[r2SCAN meta-GGA] (001) orthorhombic SnSi3 surface [Cmcm], 6.0 Å film, hydrogen-capped: valence band maximum below the vacuum level = 4.94 eV
[PET-OMAD-S (machine-learned potential)] trigonal MoSi3C4 [P3m1] (remark: without LO-TO splitting): highest phonon wavenumber at q = 0 (without LO–TO splitting) = 840 cm-1
[DFT-LDA] rhombohedral Ni2STe [R3m], 2D sheet, 4 layers: DOS within ~0.2 eV of E_F = 0.599 states/eV per atom
[DFT (PBE)] Hf4PtS8Te2, 2D sheet: CBM depth below vacuum = 4.91 eV
[DFT (PBEsol)] TaPt3S8, sheet (remark: doubtful: it includes the strain energy of another functional's geometry): E_form = -0.48 eV/atom
[CHGNet 0.3.0 (machine-learned potential)] (110) tetragonal TiTaRuCo surface [P4mm], 6.4 Å film: γ_surf = 1.24 J/m²
[DFT-LDA] orthorhombic sodium tetrabromogallate (NaGaBr4) [Cmcm]: mean atomic volume = 30.9 Å^3/atom
[rev-vdW-DF2] (100) tetragonal K3PtO2 surface [P42/mnm], 6.3 Å film: E_vac − E_F = 2.68 eV
[r2SCAN meta-GGA] cubic perovskite potassium trifluorozincate, neutral vacancy on the K sublattice (V_K), 35-atom cell (remark: doubtful): net spin magnetization integrated over the cell = 1 μB
[DFT (PBEsol)] AlInGa4As6 [Cm], (010) surface, 12.2 Å film: γ_surf = 0.65 J/m²
[DFT (PBEsol)] Ge3As4 [I-43d], Ce-on-Ge substitution, 1 in 12: energy of substitution = -2.31 eV
[HSE06 hybrid DFT] Nb2W2MoS10, Se-on-S substitution (Se_S) (site 4 of 5) in a sheet, 1 in 20: theoretical widest gap in the density of states around E_F = 1.302 eV, theoretical HOMO-LUMO gap = 0.000 eV